Simulation summary

GGA-PBEsol gives Si substituting for Cu at the coincidence interface of Al-terminated θ-CuAl2(001) with Ta-terminated WC-type TaN(0001) (one solute atom per 1.08 nm², matched at 3:15 surface cells, rotated by 15°, TaN strained by 0.1% and -3.7%) (remark: the same calculation in r2SCAN missed its lab check; an idealized interface, with no sites tried inside the TaN; the fracture surfaces are metastable; a lower, rearranged form isn't counted; may depend strongly on the coverage; the conductor would break within itself first) a solute-induced change in the work of separation per solute atom in the Rice-Wang model, solute on the CuAl₂ side after fracture (negative = embrittling) of -0.35 eV.
LAK with a full core hole on r²SCAN geometries predicts that an O atom (neighbours Ga at 1.86 Å (which has 5 O), Zn at 1.89 Å (5 O), Zn at 1.90 Å (4 O); 3.94 Å from the defect) at an O vacancy (charge +2; the missing O was bonded to 3 In and 1 Zn; nearest metals Zn at 2.0 Å, In at 2.2 Å, In at 2.6 Å, Zn at 2.8 Å and In at 3.2 Å) in a-InGaZnO (In:Ga:Zn = 2:1:2) (1 eV broadening, energy scale calibrated to ZnO's measured peak) (remark: such values missed their lab check; a learned potential made the glass) has a position of the 5th of 6 absorption peaks at the O K edge of 543.3 eV and a position of the 6th of 6 absorption peaks at the O K edge of 547.1 eV.
rev-vdW-DF2 gives CHOH adsorbed on a (101̄5) ruthenium surface already carrying 1.8 acetylacetonate groups per square nanometer (1.69 nm² cell, acac: acetylacetonate) (remark: this method missed its lab check on clean surfaces) a formation energy taking CH₄(g), H₂O(g) and H₂(g) as reference states of 0.80 eV.
r²SCAN molecular dynamics predicts that the recoil ejection of NH from the surface of β-Si₃N₄(0001) functionalized with 6.0 F/nm² and 6.0 NH/nm² (kick 25° from the outward normal at a random open azimuth to the group NH as a whole, which has 2 N-Si bonds to the surface and whose N lies 1.32 Å below the highest atom, 1.50 nm² cell at 0 K) (remark: not checked against measurements) has an estimated outward kinetic energy of the ejected NH after a recoil of 11.47 eV of 1.76 eV and an estimated outward kinetic energy of the ejected NH after a recoil of 12.1 eV of 1.72 eV.
ωB97M-V//ωB97X-D3(BJ) gives the gas-phase reaction WF6 + Si(OH)(OSiH3)3 → W(OH)F5 + SiF(OSiH3)3 (second reactant: a molecular model of a lone silanol; surface modeled: silica) (remark: not checked against measurements; a lower saddle may exist) an enthalpy of activation at 298 K (singlet pathway, from separated reactants) of 52.7 kJ/mol.
PBEsol on HSE06 geometries predicts that an Al atom occupying a Ga lattice site next to a Li atom occupying a Ga lattice site in gallium mononitride (charge 0, spin 1, about C1 symmetry, nucleus: Ga with 4 N at 1.92 to 1.96 Å, 1.96 Å from the atom with the most spin) (remark: the isotropic part lacks core polarization) has an isotropic hyperfine parameter a(⁶⁹Ga) of -33.9 MHz and a Ga-69 dipolar hyperfine constant A_dip (A∥ = A_iso + 2A_dip) of 1.46 MHz.
r²SCAN+rVV10 predicts that the reaction O-H* + O-ZrBr3* → (O)2ZrBr2* + HBr (later ligand exchange; following O-H* + ZrBr4 → O-ZrBr3* + HBr; the grafted Zr is bonded to two O and one OH of the surface) on hydroxylated ZrO₂ (monoclinic) (1̄11), 4.5 bridging OH/nm^2 (1.33 nm² cell) (remark: this method missed its lab check on barriers; may be largely strain; the saddle may be that of another motion) has a barrier height with respect to an intermediate of 2.06 eV, a backward barrier from an intermediate of 1.58 eV and a ΔE‡_overall, largest rise from any state to a subsequent one, desorption step included of 2.47 eV.
r²SCAN with semicore states gives a Ga atom (bonded to 4 O at 1.83 to 1.89 Å) (the higher in coupling of 2 such) in amorphous In-Ga-Zn oxide (In:Ga:Zn = 3:2:1) (defect-free, quenched sample 7) (remark: such values missed their lab check; a learned potential made the glass) a C_Q(⁷¹Ga) of 18.0 MHz.
PBEsol (partly with r²SCAN force constants) + T-matrix and Boltzmann transport predicts that interstitial Zn in beta-gallia (charge +2, no free-carrier scattering, 1e20 defects/cm³, averaged over directions) (remark: the same calculation in r2SCAN missed its lab check on dopants that give free carriers; the defect's scattering is probably a little low) has a κ_lat at 300 K with boundary scattering (L = 20 nm) of 4.53 W m-1 K-1, a κ_lat at 300 K with boundary scattering (L = 100 nm) of 6.71 W m-1 K-1 and a κ_lat at 300 K with boundary scattering (L = 1000 nm) of 9.94 W m-1 K-1.
r²SCAN gives a Ga atom (bonded to 4 O; to 5 O without the defect; 3.80 Å from the defect) at an O vacancy holding one H (charge +1; as H on metal; the missing O was bonded to 1 In and 2 Ga; nearest metals Ga at 1.7 Å, In at 2.2 Å, Ga at 2.8 Å, Ga at 3.0 Å and Ga at 3.3 Å) in amorphous ternary oxide containing indium and gallium in a mole ratio of 1 to 5 (remark: not checked against measurements; a learned potential made the glass; includes a lasting rearrangement of the glass; without the cell's charged background, about 0.2 eV higher per unit of positive charge; with the core hole its sign may differ) an initial-state ΔBE(Ga 1s) vs. the Ga mean in the defect-free film of 0.34 eV and a defect-induced initial-state shift in the Ga 1s binding energy of the same atom of 0.13 eV.
r²SCAN+rVV10//rev-vdW-DF2 gives cyclo[CH₂CHCHCH₂CHCHCHCH]* → cyclo[CH₂CHCHCHCHCHCHCH]* + H* on Rh(100) (remark: the same calculation in rev-vdW-DF2 missed its lab check) an energy barrier for the surface reaction from the adsorbed initial state of 0.58 eV and a transition-state level on the energy profile, with the gas-phase reactant as zero of -3.74 eV.
r²SCAN molecular dynamics gives a primary F recoil in aluminum trifluoride (α-AlF3 structure, bonded to 2 Al, 176-atom cell at 0 K, kicked about 3° off [0001], 54° from pointing at a bonded neighbour, on a line that passes 0.8 Å from the F atom 4.1 Å ahead, one trajectory after a recoil of 15.7 eV) a PE at 2.67 fs, referenced to the perfect lattice of 0.67 eV, a PE at 4.46 fs, referenced to the perfect lattice of 1.75 eV, a PE at 6.27 fs, referenced to the perfect lattice of 3.09 eV, a PE at 9.11 fs, referenced to the perfect lattice of 4.99 eV, a PE at 13.31 fs, referenced to the perfect lattice of 6.67 eV and a PE at 21.01 fs, referenced to the perfect lattice of 8.09 eV.
r²SCAN+rVV10 gives a single Co adatom on the Mo_0.75Ir_0.25 top layer of Mo(110) (remark: the added element's arrangement is assumed) a shortest interatomic distance to Ir at the equilibrium adsorption site (lowest in energy) of 2.39 Å, a perpendicular height over the clean surface's highest atom, in the most favorable site of 1.54 Å, a Bader charge in the most favourable adsorption site of -0.08 e and an absolute value of the Hirshfeld-projected spin moment on the adatom, most stable site of 2.00 μB.
r²SCAN gives niobium trialuminide [I4/mmm, tetragonal] (D022 structure, under a constant hydrostatic pressure of 4 GPa, in tension along [100], other stresses relaxed, stress and strain counted from the hydrostatic state) (remark: past the first instability in r2SCAN) an ε_trans (⊥ load, ⊥ [010]) at ε_axial = +15% of 0.0 %, an ε_trans (⊥ load, ⊥ [010]) at ε_axial = +16.2% of 0.3 % and an ε_trans (⊥ load, ⊥ [010]) at ε_axial = +17.5% of 2.1 %.
G0W0@ωB97X-D3(BJ)//ωB97X-D3(BJ) predicts that gaseous SnCl3(NiPr2) (name: trichloro(diisopropylamido)tin) has a negative of the energy of occupied level 1 relative to vacuum, counted from the highest, degenerate levels grouped of 8.9 eV.
r²SCAN+rVV10 predicts that the reaction Ti(NH3)2* + 4 F* → Ti vacancy + TiF4(NH3)2(g) at a top Ti atom (originally bonded to 4 O and 2 F) on fluorinated anatase TiO₂(101) carrying 10.3 F/nm² (1.16 nm² cell) (remark: not checked against measurements; a state may be metastable) has an etch product desorption energy of 3.55 eV.
PW6B95-D3(BJ)//ωB97X-D3(BJ) predicts that the reaction of Ta(OH)₂Br₃ with H₂O to form Ta(OH)₃Br₂ and HBr in the gas phase (remark: the same calculation in ωB97M-V missed its lab check on transition metals' reaction enthalpies) has a ΔH_rxn at 298 K of 3.9 kJ/mol.
LAK on r²SCAN geometries gives an O atom (bonded to 2 In and 2 Zn; 2.88 Å from the defect) at an O vacancy (charge +2; the missing O was bonded to 2 In and 2 Zn; nearest metals In at 2.2 Å, Zn at 2.3 Å, Zn at 2.5 Å, In at 2.7 Å and Zn at 2.9 Å) in amorphous In-Zn oxide (In:Zn = 1:1) (remark: such values missed their lab check; a learned potential made the glass; includes a lasting rearrangement of the glass) a C_Q(¹⁷O) of -1.64 MHz.
PBEsol on HSE06 geometries predicts that Ir on Si's site in zinc-blende SiGe [F-43m] (an ordered alloy, charge 0, spin 1/2, about C3v symmetry, nucleus: Ge with 4 Si at 2.40 to 2.41 Å, 6.13 Å from the atom with the most spin, mean of 3 alike) has a Voronoi spin population of the atom of 0.013 electrons.
HISS gives a N atom occupying an O lattice site in cassiterite (tin(IV) oxide) (net spin 0 μB at charge +5 and 1 μB at charge +4) (remark: it has rearranged away from the named sites; the same atoms are lower as another defect; an unsure charge correction; such values missed their lab check) an E_rel (q = +5, from the q = +4 geometry) of 1.72 eV, a Huang–Rhys factor S for relaxation in charge state +5 from the geometry of charge state +4 of 53, an effective mode energy in charge state +5, one-dimensional +5/+4 configuration coordinate of 29 meV, an E_rel (q = +4, from the q = +5 geometry) of 1.77 eV, a Huang–Rhys factor S for relaxation in charge state +4 from the geometry of charge state +5 of 53 and an effective mode energy in charge state +4, one-dimensional +5/+4 configuration coordinate of 30 meV.
r²SCAN predicts that InAlP₂ (space group P-4m2) in which Zn replaces 3.12% of the Al atoms (3.4×10²⁰ cm⁻³) (ordered alloy, periodic array of neutral dopants, at the undoped r2SCAN lattice, no spin-orbit coupling) (remark: not checked against measurements) has a doped-to-undoped band velocity ratio at the Fermi surface, corrected for supercell band folding of 0.99, an unfolded-band spectral weight at kF of 86 %, a projection of the band onto Zn atoms at the Fermi surface of 1.9 % and a wavefunction weight of the undoped band on the replaced atom at kF of 0.2 %.
DFT-LDA gives Hf₀.₅Zr₀.₅O₂ (polar orthorhombic, No. 29) doped with Ba and W on 6.25% and 6.25% of the cation sites respectively (stress-free, one quasi-random Hf14Zr14Ba2W2O64 cell, uniform polarization reversal with the polar and spacer layers swapping roles) (remark: not checked against measurements) an energy barrier for polarization reversal of 24.4 meV per formula unit, a ΔE(reversed − initial), same dopant site occupancy of -8.8 meV per formula unit and a Ps along c (ΔP/2) of 54.2 μC cm⁻².
LAK on r²SCAN geometries gives an In atom (bonded to 6 O at 2.06 to 2.47 Å) in amorphous In-Ga oxide (In:Ga = 3:1) (defect-free, quenched sample 7) (remark: such values missed their lab check, which had only other elements; a learned potential made the glass) a ¹¹⁵In NMR quadrupolar coupling parameter C_Q of 327 MHz.
r²SCAN+rVV10 predicts that an m-Hf₀.₅Zr₀.₅O₂ (010) slab in vacuum (P21/c, 6 cation layers) (Hf and Zr in alternate planes, at +3% biaxial strain, bare) (remark: not checked against measurements) has a cation-plane spacing d(1–2), numbered from the outermost plane, mean of top and bottom of 2.337 Å, a cation-plane spacing d(2–3), numbered from the outermost plane, mean of top and bottom of 2.601 Å and a cation-plane spacing d(3–4), numbered from the outermost plane, mean of top and bottom of 2.523 Å.